RPBE ΔSCF on r2SCAN+rVV10 geometries gives an O atom (bonded to H, and to Ir of the surface) of intact adsorbed OH on Ir(111) surface with a 1/4 ML (2×2) oxygen overlayer in fcc hollow sites (adsorbed at an areal density of 0.98/nm²) (remark: not checked against measurements) an EB(O 1s) + Φ(adsorbate-free surface) − EB(O 1s of O bonded to 2 H in gas-phase H2O) of -4.85 eV.
r2SCAN on HSE06 geometries gives a carbon substitutional on oxygen in monoclinic HfO2 (charge +1, spin 1/2, on the O site with 3 Hf at a mean 2.08 Å, about C1 symmetry, nucleus: O with 3 Hf at 2.04 to 2.10 Å, 2.76 Å from the atom with the most spin) a site spin magnetisation (Voronoi-cell integration) of 0.029 electrons.
ωB97X-D3(BJ) predicts that the transition state for conversion of B(CH3)3 and HCl into BCl(CH3)2 and CH4 by homogeneous vapor-phase protonolysis (on the singlet surface) has a length of the developing hydrogen–carbon bond of 1.41 angstrom and a H–C Mayer bond order (forming bond) of 0.33.
r2SCAN-D4//ωB97X-D3(BJ) predicts that gaseous Sn(SH)4 (name: tetrakis(sulfanyl)tin) (remark: not checked against measurements) has a vertical ionization potential of 8.93 eV, an IE_ad of 8.75 eV, a vertical electron affinity of 0.47 eV, an EA (adiabatic) of 1.70 eV and a vertical electron detachment energy of the anion of 2.70 eV.
rev-vdW-DF2 on r2SCAN+rVV10 geometries predicts that Cr adatom on freestanding h-BN monolayer with a one-ring, six-atom pore, 6 rim atoms each bonded to one H (remark: the same calculation in r2SCAN+rVV10 missed its lab check) has an E_sheet + E_free atom − E_sheet+atom at the most stable site of 0.30 eV, an ETS − E_free atom for penetration through the sheet of 0.58 eV, a most favourable site energy, adatom on the perfect sheet taken as zero of -0.06 eV and a relative energy of the pass-through transition state (zero: adatom on pristine sheet) of 0.83 eV.
r2SCAN+rVV10 gives the reaction Si-H + HCl → Si-Cl + H2 of one molecule with one Si-H bond in a-SiCN:H (39 at.% H, Si36N22C28H54) (at one 1.5 Å bond picked for a low product, with the attacked Si bonded to 1 H, 1 N and 2 C, and the leaving H to 1 Si) (remark: this method missed its lab check on reaction energies; the glass is a bond-switching model) a reaction Gibbs energy including by-product desorption to the gas phase at 25 °C and 1 bar of each gas of -1.20 eV, a reaction Gibbs energy including by-product desorption to the gas phase at 400 °C and 1 bar of each gas of -1.12 eV and a reaction Gibbs energy including by-product desorption to the gas phase at 900 °C and 1 bar of each gas of -1.04 eV.
r2SCAN-D4//ωB97X-D3(BJ) gives the dissociation of MoF(OH) into Mo(OH) and F in the gas phase (remark: not checked against measurements) a BDE(0 K) of 5.39 eV.
optB88-vdW//rev-vdW-DF2 gives CH3CH2CO(ads) → CH3CHCO(ads) + H(ads) on the Co(0001) surface (remark: the same calculation in rev-vdW-DF2 missed its lab check) a forward activation barrier from the adsorbed reactant of 0.67 eV.
PBEsol on rescaled r2SCAN geometries predicts that cubic RuAl (space group Pm-3m, #221) (remark: not checked against measurements) has a bulk Sharvin conductance per unit area in the [011] direction at room temperature of 1.37 ×10¹⁵ S/m².
r2SCAN+rVV10//rev-vdW-DF2 gives Si(CH3)3* on W(110) (remark: the same calculation in rev-vdW-DF2 missed its lab check) an E_f [CH4(g)/SiH4(g)/H2(g) reference] of -0.77 eV.
HSE06 on r2SCAN+rVV10 geometries predicts that HfO2:Ca (Pca2₁, 3.12% cation-site substitution, 1.56% of O sites vacant for charge balance) (on a (001) polar-phase template at +1% epitaxial strain, in its own energetically favored orientation, one Hf31CaO63 quasirandom configuration) (remark: not checked against measurements) has an energy relative to the polar orthorhombic Pca2_1 film of -2.6 meV per formula unit.
rev-vdW-DF2 gives loss of one H atom from adsorbed SiH3I to the surface, forming SiH2I* and H*, on Si-terminated CoSi2(111) (remark: this method missed its lab check; the saddle is mainly another motion than the bond's breaking) a forward activation barrier from the adsorbed reactant of 0.34 eV and an energy of the activated complex relative to the reactant in the gas phase of -0.05 eV.
r2SCAN predicts that Ru substituting for Cu at the Σ5 (310)[001] symmetric tilt grain boundary in θ-CuAl2 (substitutional solute on the Cu sublattice at the boundary plane, 0.91 nm²/solute) (remark: not checked against measurements) has a segregation energy from substitutional solution in the CuAl2 bulk (negative when the solute is bound) of -0.01 eV.
rev-vdW-DF2 gives subsurface N interstitial in Ru(0001) (3 N adatoms per cell (5.2 nm⁻²), the most weakly bound one moved to its preferred subsurface site no deeper than 2.15 Å while the rest remain adsorbed) a N height above the topmost atoms of the clean surface of -1.09 angstrom, a nearest-neighbor N–Ru distance of 1.84 angstrom, a distance from N to its nearest N neighbor in the adlayer of 3.04 angstrom and a q_Bader(N) of -0.86 e.
r2SCAN+rVV10 predicts that O on Te's site beside a vacancy of Te across the layer in free-standing monolayer 2H-MoTe2 (remark: such values missed their lab check) has a (+/2+) thermodynamic transition level above the valence band edge of -0.44 eV, a (+/2+) thermodynamic transition level below the conduction band edge of 1.61 eV, a position of the +2/+1 defect transition level relative to E_vac of -5.51 eV, a (0/+) thermodynamic transition level above the valence band edge of -0.13 eV, a (0/+) thermodynamic transition level below the conduction band edge of 1.30 eV and a position of the +1/0 defect transition level relative to E_vac of -5.21 eV.
r2SCAN predicts that interstitial N in beta-Ga2O3 (space group C2/m) (net spin 2 μB at charge +1 and 1 μB at charge 0, in a metastable form at charge +1) (remark: this method missed its lab check) has a (0/+) thermodynamic transition level above the valence band edge of 1.33 eV and a (0/+) thermodynamic transition level below the conduction band edge of 1.69 eV.